Q: What does SevenNet-l3i5 (machine-learned potential) give for Ir₅Ru₄ [#139]?
A: The E_form is 0.0 eV atom⁻¹.

Q: What does HSE06 give for Ca4HgPb2 [R-3m] (remark: doubtful: the gap is so narrow that the bands may be crossed or inverted)?
A: The calculated band gap is 0.0 eV.

Task: estimate the rSCAN result for LiCsTeSe [#156].
Answer: electron effective mass m* 0.39 m_e

Task: estimate the HSE06 result for CoCu6Al7 [P2/m] (+1.5% biaxial strain in the (001) plane, other dimensions held) (remark: doubtful: the k-mesh, or the interpolation on it, may be too coarse).
Answer: electronic density of states near the Fermi level (within about 0.4 eV) 0.193 states/eV per atom

Q: What does r2SCAN+rVV10 give for MoNbHfS₆ [#146] (remark: not the ground state; doubtful)?
A: The E_form is -1.3 eV atom⁻¹.

Experimentally, Rb (phase not stated) has a band gap of 0 eV (a metal, no gap).
Task: estimate the PBEsol result for rubidium (Rb) [#141].
Answer: calculated band gap 0.0 eV

Q: What does r2SCAN+rVV10 give for VWMoSe6 [P3m1]?
A: The incompressibility is 48 GPa.

Task: estimate the MACE-MPA-0+D3(BJ) (machine-learned potential) result for Mg₄HgSe₂Te₃ [#160] (-0.8% uniaxial deformation along [112̄0]).
Answer: atomic volume 31 Å³ per atom